Crystal & Space group & Case & Theory & Remark & Ba 3d core-level binding energy shift relative to substitutional Ba on the Hf site in charge state -2 [eV] \\
\hline
monoclinic hafnium oxide & P2₁/c, #14 & nitrogen–barium complex (N_O–Ba_Hf), charge -1, on the O site with 3 Hf at 2.04 to 2.14 Å, atom: Ba with 8 O at 2.38 to 3.33 Å and 1 N at 2.66 Å, part of the defect & HSE06 ΔSCF on r2SCAN geometries & such values missed their lab check, which had only other elements & 1.29 \\